{"compound": "amorphous phase of InGaZnO4 (270 K/ps quench)", "system": "In atom (bonded to 6 O; 2.89 Å from the defect) at interstitial H (charge +1; as a hydroxyl; nearest metals Ga at 2.4 Å, Zn at 2.5 Å, Zn at 2.6 Å, In at 2.9 Å and Zn at 2.9 Å)", "method": "LAK on r2SCAN geometries", "remark": "such values missed their lab check, which had only other elements; a learned potential made the glass; includes a lasting rearrangement of the glass", "quadrupole coupling C_Q of ¹¹⁵In [MHz]": 247}
{"compound": "Zr-substituted wurtzite GaN (cation-site fraction 18.8%) with compensating cation vacancies (cation-site fraction 6.25%)", "system": "no applied stress, one quasirandom Ga36Zr9N48 supercell, lowest-energy route found for polarity inversion of 48 f.u., path unconstrained", "method": "GGA-PBEsol", "remark": "not checked against measurements", "switching barrier [meV per formula unit]": 73.8}
{"compound": "gas-phase dissociation WCp(CO)2(NO)⁻ → WCp(CO)(NO)⁻ + CO", "method": "ωB97M-V//ωB97X-D3(BJ)", "remark": "not checked against measurements; far from the other functionals", "dissociation energy at 0 K [eV]": 1.62}
{"compound": "Si0.5Ge0.5(100)-(2×1), with one H on each dimer atom, after replacing 1.6 H per nm² by Cl", "system": "reaction H(surface) + HCl(g) → Cl(surface) + H2(g), 1.23 nm² cell", "method": "HSE06//r2SCAN+rVV10", "remark": "r2SCAN+rVV10 missed its lab check on metals; one random arrangement of the alloy", "mean reaction energy (from zero up to this coverage) [eV]": -0.67, "mean reaction energy (from 0.8 per nm² up to this coverage) [eV]": -0.66}
{"compound": "the reaction SiCl2I* → SiClI* + Cl* on Si-terminated HfSi(210) (axes b < c < a)", "method": "optB88-vdW//rev-vdW-DF2", "remark": "the same calculation in rev-vdW-DF2 missed its lab check", "activation barrier from the adsorbed reactant [eV]": 0.09}
{"compound": "Si2Cl6 on bare low-quartz SiO2(0001) with siloxane bridges", "system": "coverage 0.70 × 10¹⁴ cm⁻², molecular state", "method": "ωB97M-V//r2SCAN+rVV10", "remark": "not checked against measurements", "adsorption energy (negative if bound) [eV]": -0.50}
{"compound": "F_O in amorphous In-Ga-Zn-O (In:Ga:Zn = 1:1:2)", "system": "E_F = E_CBM, μ referenced to ½F2 and ½O2", "method": "HISS", "remark": "a learned potential made the glass; not checked against measurements", "standard deviation over sites of the formation energy (charge +1) [eV]": 0.28}
{"compound": "the gas-phase dissociation SeHF → SeF + H", "method": "ωB97M-V//ωB97X-D3(BJ)", "remark": "not checked against measurements", "bond dissociation energy at 0 K [eV]": 3.02}
{"compound": "gaseous MeCp", "system": "name: methylcyclopentadienyl radical", "method": "ωB97X-D3(BJ)", "zero-point energy [eV]": 2.933}
{"compound": "gaseous ZrCl2(OMe)", "system": "name: dichloro(methoxo)zirconium", "method": "ωB97M-V//ωB97X-D3(BJ)", "remark": "not checked against measurements", "vertical ionization energy [eV]": 7.38, "adiabatic ionization energy [eV]": 7.17, "vertical electron affinity [eV]": 0.85, "adiabatic electron affinity [eV]": 0.95, "anion vertical detachment energy [eV]": 0.99}
{"compound": "Al-substituted polar orthorhombic HfO2 with Al on 18.8% of cation sites and 4.69% of the O sites vacant to compensate it", "system": "relaxed lattice parameters and positions (zero stress), one Hf26Al6O61 SQS, no configurational averaging", "method": "r2SCAN+rVV10", "remark": "not checked against measurements; the polar phase is strongly distorted", "mean optical permittivity": 4.42}
{"compound": "bare NiAl(110)", "system": "surface Al atom (bonded to 6 Ni and 3 Al, and to Cl of the adsorbate; 0.1 Å above the adsorbate-free surface's top heavy atom; one of 4 alike) beside intact adsorbed HfCl4, coverage 1.08 per nm²", "method": "PBEsol ΔSCF on r2SCAN+rVV10 geometries", "remark": "its lab check passed, but had no case like this; its calibration, in a metal, may not carry over", "core-level Al 2p3/2 binding energy (from the Fermi level, calibrated to one measured line) [eV]": 72.80}
{"compound": "gas-phase dissociation Bi(vinyl)2 → Bi(vinyl) + C2H3", "method": "ωB97M-V//ωB97X-D3(BJ)", "remark": "not checked against measurements", "bond dissociation energy at 0 K [eV]": 2.22}
{"compound": "Ni_4 cluster on the clean Ta-terminated θ-TaN(0001) surface", "system": "lowest-energy structure found, unreacted with the surface", "method": "GGA-PBEsol", "remark": "the same calculation in r2SCAN+rVV10 missed its lab check", "binding energy per atom against isolated adatoms (positive if bound) [eV]": 0.07, "energy to detach one atom as an isolated adatom [eV]": 0.10, "energy per atom relative to the bulk metal [eV]": -0.27, "binding energy per atom against free atoms (positive if bound) [eV]": 5.73, "energy to split into adsorbed clusters of 2 and 2 atoms [eV]": 0.22}
{"compound": "TiSi2", "space_group": "#70", "system": "F_i migration, a < b < c setting, in the [100] direction, where diffusion is fastest", "method": "r2SCAN + harmonic transition-state theory", "remark": "not checked against measurements; most of the impurity would be trapped at vacancies, so a measured diffusivity would be lower", "log10 of the diffusivity in m²/s (100 °C)": -11.4, "log10 of the diffusivity in m²/s (400 °C)": -9.5, "log10 of the diffusivity in m²/s (800 °C)": -8.6, "activation energy of diffusion (Arrhenius slope at 400 °C) [eV]": 0.32, "log10 of the diffusion prefactor D0 in m²/s (400 °C)": -7.1}
{"compound": "Ru(0001) (clean surface)", "system": "reaction Ru(PhEt)(Et-chd) → Ru(PhEt)* + Et-chd* (Ru(PhEt)(Et-chd) = (1-ethyl-1,4-cyclohexadiene)(ethylbenzene)ruthenium) at a full inhibitor layer of (dimethylamino)trimethylsilane (bound by SiMe3(NMe2) → SiC5H14N* + ½ H2; 1.9 per nm²), A = 1.57 nm², P = 10 Pa", "method": "transition-state theory on r2SCAN+rVV10", "remark": "not checked against measurements; a by-product's leaving isn't counted; a spectator ligand has slipped on or left its metal; from a constrained structure, not a true saddle; the inhibitors move aside, over an unknown barrier; with estimated vibrations", "log10 of the net rate per site in s⁻¹, ignoring competing reactions (150 °C)": -23.9, "log10 of the net rate per site in s⁻¹, ignoring competing reactions (250 °C)": -19.4, "log10 of the net rate per site in s⁻¹, ignoring competing reactions (350 °C)": -16.3}